r2SCAN+SOC predicts that TlNaSiF6 in P312, No. 149 has a spin splitting of the valence band of 4 meV, a spin splitting of the conduction band of 5 meV and a k-linear conduction-band spin-splitting coefficient of 0.11 eV Å.
r2SCAN+SOC gives C20H16Cl2O4S2 in P-1, No. 2 a spin splitting of the valence band of 0.00 meV, a valence-band spin-splitting coefficient α of 0.00 eV Å, a spin splitting of the conduction band of 0.00 meV and a k-linear conduction-band spin-splitting coefficient of 0.00 eV Å.
r2SCAN+SOC gives MgPa2Sb2N2 in C2/m, No. 12 a spin splitting of the valence band of 0.00 meV, a valence-band spin-splitting coefficient α of 0.00 eV Å, a spin splitting of the conduction band of 0.00 meV and a k-linear conduction-band spin-splitting coefficient of 0.00 eV Å.
r2SCAN+SOC predicts that KCoZnH6 in P312 has a spin splitting of the valence band of 38 meV and a spin splitting of the conduction band of 16 meV.
r2SCAN+SOC gives C14H11BrN2O4 in P-1 a spin splitting of the valence band of 0.00 meV, a valence-band spin-splitting coefficient α of 0.00 eV Å, a spin splitting of the conduction band of 0.00 meV and a k-linear conduction-band spin-splitting coefficient of 0.00 eV Å.
r2SCAN+SOC predicts that C30H34 in P-1, No. 2 has a spin splitting of the valence band of 0.00 meV, a valence-band spin-splitting coefficient α of 0.00 eV Å, a spin splitting of the conduction band of 0.00 meV and a k-linear conduction-band spin-splitting coefficient of 0.00 eV Å.
r2SCAN+SOC predicts that Rb4Ac3InO8 in R-3m has a spin splitting of the valence band of 0.00 meV, a valence-band spin-splitting coefficient α of 0.00 eV Å, a spin splitting of the conduction band of 0.00 meV and a k-linear conduction-band spin-splitting coefficient of 0.00 eV Å.
r2SCAN+SOC gives AlCuSrS3 in P2_1/m, No. 11 a spin splitting of the valence band of 0.00 meV, a valence-band spin-splitting coefficient α of 0.00 eV Å, a spin splitting of the conduction band of 0.00 meV and a k-linear conduction-band spin-splitting coefficient of 0.00 eV Å.
r2SCAN+SOC gives PaKO2S in P4mm, No. 99 a spin splitting of the valence band of 0.00 meV and a spin splitting of the conduction band of 0.00 meV.
r2SCAN+SOC predicts that CuSbS3 in R-3, No. 148 has a spin splitting of the valence band of 0.00 meV, a valence-band spin-splitting coefficient α of 0.00 eV Å, a spin splitting of the conduction band of 0.00 meV and a k-linear conduction-band spin-splitting coefficient of 0.00 eV Å.
r2SCAN+SOC gives CrCaO4 in I4_1/a, No. 88 a spin splitting of the valence band of 0.00 meV, a valence-band spin-splitting coefficient α of 0.00 eV Å, a spin splitting of the conduction band of 0.00 meV and a k-linear conduction-band spin-splitting coefficient of 0.00 eV Å.
r2SCAN+SOC gives PdSi3P4 in I-42m, No. 121 a spin splitting of the valence band of 0.00 meV, a spin splitting of the conduction band of 0.00 meV and a k-linear conduction-band spin-splitting coefficient of 0.09 eV Å.
r2SCAN+SOC gives ZnTl2Rb2F6 in C2/m, No. 12 a spin splitting of the valence band of 0.00 meV, a valence-band spin-splitting coefficient α of 0.00 eV Å, a spin splitting of the conduction band of 0.00 meV and a k-linear conduction-band spin-splitting coefficient of 0.00 eV Å.
r2SCAN+SOC predicts that C3H3F3N4 in P21/c has a spin splitting of the valence band of 0.00 meV, a valence-band spin-splitting coefficient α of 0.00 eV Å, a spin splitting of the conduction band of 0.00 meV and a k-linear conduction-band spin-splitting coefficient of 0.00 eV Å.
r2SCAN+SOC gives ordered Cs0.5Rb0.5AlBr4 in R-3, No. 148 a spin splitting of the valence band of 0.00 meV, a valence-band spin-splitting coefficient α of 0.00 eV Å, a spin splitting of the conduction band of 0.00 meV and a k-linear conduction-band spin-splitting coefficient of 0.00 eV Å.
r2SCAN+SOC predicts that HfRbCsF6 in P-31c, No. 163 has a spin splitting of the valence band of 0.00 meV, a valence-band spin-splitting coefficient α of 0.00 eV Å, a spin splitting of the conduction band of 0.00 meV and a k-linear conduction-band spin-splitting coefficient of 0.00 eV Å.
r2SCAN+SOC gives Hf2As2O12S in Cc, No. 9 a spin splitting of the valence band of 0.00 meV and a spin splitting of the conduction band of 0.00 meV.
r2SCAN+SOC predicts that Y3CeK3Se8 in R-3m, No. 166 has a spin splitting of the valence band of 0.00 meV, a valence-band spin-splitting coefficient α of 0.00 eV Å, a spin splitting of the conduction band of 0.00 meV and a k-linear conduction-band spin-splitting coefficient of 0.00 eV Å.
r2SCAN+SOC gives C14H12Br2N2Pb in C2/c, No. 15 a spin splitting of the valence band of 0.00 meV, a valence-band spin-splitting coefficient α of 0.00 eV Å, a spin splitting of the conduction band of 0.00 meV and a k-linear conduction-band spin-splitting coefficient of 0.00 eV Å.
r2SCAN+SOC gives AgRbI4 in C2/m, No. 12 a spin splitting of the valence band of 0.00 meV, a valence-band spin-splitting coefficient α of 0.00 eV Å, a spin splitting of the conduction band of 0.00 meV and a k-linear conduction-band spin-splitting coefficient of 0.00 eV Å.
r2SCAN+SOC predicts that Th5La2O13 in R3m, No. 160 has a spin splitting of the valence band of 32 meV, a spin splitting of the conduction band of 0.00 meV and a k-linear conduction-band spin-splitting coefficient of 0.06 eV Å.
r2SCAN+SOC gives PbKRbF6 in P-31c, No. 163 a spin splitting of the valence band of 0.00 meV, a valence-band spin-splitting coefficient α of 0.00 eV Å, a spin splitting of the conduction band of 0.00 meV and a k-linear conduction-band spin-splitting coefficient of 0.00 eV Å.
r2SCAN+SOC predicts that K3Ge2Nb3O13 in P-62m, No. 189 has a spin splitting of the valence band of 0.00 meV and a spin splitting of the conduction band of 0.00 meV.
r2SCAN+SOC gives C9H7BrN2O4 in P2_1, No. 4 a spin splitting of the valence band of 0.00 meV and a spin splitting of the conduction band of 0.00 meV.